Calculated properties

crystal & symmetry & system & functional & remark & result \\
\hline
TaNbSe2Cl2 & P3m1 & - & r²SCAN+D4 & - & formation energy with respect to competing phases 37 meV atom⁻¹ \\
Ca$_{3}$S$_{2}$Br$_{2}$ & R$\bar{3}$m, #166 & - & r²SCAN+rVV10 & - & ΔE$_{f}$ -2.40 eV atom⁻¹ \\
NaGeN & P6$_{3}$mc, #186 & - & hybrid DFT (HSE06) & - & ΔE$_{f}$ -0.11 eV atom⁻¹ \\
BaPtSe$_{6}$ & R$\bar{3}$, #148 & - & hybrid DFT (HSE06) & - & calculated direct band gap 1.42 eV \\
Pb4CdTe5 & R-3m & - & r²SCAN+rVV10 & - & ΔE$_{f}$ -0.47 eV atom⁻¹ \\
CsLi$_{2}$PbCl$_{5}$ & P4/mmm, #123 & - & r²SCAN+rVV10 & - & static dielectric constant 16.3 \\
TlIrO4 & P2/m & - & vdW-DF3-opt2 & - & maximum local moment m$_{max}$ 0.46 Bohr magnetons; magnetization 0.00 T; absolute spin polarisation at the Fermi level 0.0 %; energy by which FM order is favored over the best competing order -18 meV per magnetic atom \\
SrSnO$_{3}$ & R$\bar{3}$c, #167 & - & DFT (r2SCAN) & without LO-TO splitting & highest optical phonon frequency at Γ 767 cm⁻¹ \\
Sm$_{3}$WO$_{6}$(BO$_{3}$) & P6$_{3}$, #173 & - & DFT (r2SCAN) & - & hydrostatic charge constant (d$_{h}$) 3.2 pC/N; lowest eigenvalue of the piezoelectric strain tensor d$_{3jk}$ (field along polar axis 3) 0.8 pC/N; largest shear component of the piezoelectric tensor d$_{ij}$ 9.1 pC/N; highest piezoelectric coupling k² for thickness-shear vibration 3.8 % \\
Sr2CuBeSi2 & P-6m2 & - & DFT (r2SCAN) & - & ΔE$_{f}$ -0.36 eV atom⁻¹ \\
KBaCo$_{2}$O$_{4}$ & I$\bar{4}$, #82 & - & r²SCAN+U & - & net spin moment 0.12 μ_B/atom \\
Cd$_{2}$SnSiAs$_{4}$ & I$\bar{4}$, #82 & - & hybrid DFT (HSE06) & - & calculated direct band gap 0.92 eV \\
PtIn & P6/mmm, #191 & - & r²SCAN+rVV10 & - & pressure coefficient of the highest zone-center phonon frequency 3.92 cm⁻¹ per GPa; Grüneisen parameter γ of the highest Γ-point mode 2.81; pressure derivative of the highest Raman-active phonon frequency 1.25 cm⁻¹ per GPa; min. mode Gruneisen parameter at Γ (wavenumbers over 50 cm⁻¹) -1.36; B (hydrostatic compression) 144 GPa; highest Γ-point phonon frequency without LO–TO splitting 201 cm⁻¹ \\
BeScON & P3m1 & - & DFT (r2SCAN) & - & average volume per atom 9.6 Å^3/atom \\
LiTl4F5 & I4/m & - & DFT (r2SCAN) & - & ΔE$_{f}$ -2.13 eV atom⁻¹ \\
PdPtBi2 & P-3m1 & - & DFT (r2SCAN) & - & net spin moment 0.00 μ_B/atom \\
inverse trirutile Cr2WO6 & P42/mnm & - & r²SCAN+U & - & calculated direct band gap 2.01 eV \\
Tl2Cr2O7 & C2/c & - & an optimally tuned hybrid (PBE-based, with a spin-orbit correction) & - & calculated smallest vertical gap minus fundamental gap at the optimally tuned hybrid level 0.02 eV \\
MgSiTe5 & I-4, no. 82 & - & DD-RSH-CAM with spin-orbit coupling & - & calculated DD-RSH-CAM direct–fundamental gap difference E$_{g}$,dir − E$_{g}$ 0.06 eV \\
WBeB & P63/mmc & - & the learned potential PET-MAD, at its own relaxed structure and not DFT's & - & equilibrium volume predicted by a machine-learned interatomic potential 9.13 Å^3/atom; ML-potential energy of formation for structures optimised with the same potential -0.247 eV atom⁻¹; MLIP energy above competing phases (MLIP-relaxed structures) 132 meV atom⁻¹ \\
CaAlSi & I41md & temperature: 300 & self-consistent phonons (a learned potential corrected by PBEsol, on DFT's structure as the potential relaxed it when warm) & - & SCPH static-limit frequency of the lowest superlattice phonon at 300 K with a potential corrected to the PBEsol level 32 cm⁻¹; static ω$_{min}$ of the cell-doubling modes (SCPH, 300 K, PBEsol-corrected potential) 34 cm⁻¹; static frequency ω of the lowest-lying q = 0 optical phonon at T = 300 K by SCPH on a PBEsol-corrected potential 120 cm⁻¹; degree of anharmonicity at 300 K from SCPH with a PBEsol-corrected machine-learning potential 0.24; volume per atom at 300 K (SCPH, PBEsol-corrected ML potential) 21.78 Å^3/atom; F$_{vib}$(300 K) from SCPH with a PBEsol-corrected MLIP -3.3 meV atom⁻¹ \\
Th$_{2}$RhAu & P2$_{1}$/m, #11 & - & DFT (r2SCAN) & - & ΔE$_{f}$ -0.84 eV atom⁻¹ \\
AuTlAs$_{2}$ & C2/m, #12 & - & DFT (r2SCAN) & - & net spin moment 0.00 μ_B/atom \\
Rb$_{2}$(NO$_{2}$)Br & C2, #5 & - & DFT (r2SCAN) & - & ΔE$_{f}$ -1.30 eV atom⁻¹ \\